DFT results

| compound | system | functional | result |
|---|---|---|---|
| second intermediate in the aqueous cleavage of the Ti-O bond of Ti(OSiH3)2(OH)-OSiH3 (a cluster model of a silicate of Ti) by F⁻ | 3 further explicit waters, etchant at 1 mol/L, a path on which the metal first binds the new group; at this point: with the bond whole and a new group other than water on the metal | ωB97M-V/SMD//B3LYP-D4 | Ti-O Wiberg bond order (bond to the leaving group) 0.24; intrinsic atomic orbital charge on the central Ti 1.41 e; intrinsic atomic orbital charge on the leaving O -0.86 e; Ti-F Wiberg bond order (new bond) 0.64 |
| first reaction intermediate formed when the HF2⁻ ion cleaves the Ti-O bond of Ti(OH)F2-OTi(OH)3 (a model cluster for TiO2) in aqueous solution | 3 further explicit waters, etchant at 1 mol/L, a path on which the metal first binds the new group; at this point: with the bond whole and a new group other than water on the metal | ωB97M-V/SMD//B3LYP-D4 | Ti-O Wiberg bond order (bond to the leaving group) 1.38; intrinsic atomic orbital charge on the central Ti 1.54 e; intrinsic atomic orbital charge on the leaving O -0.70 e |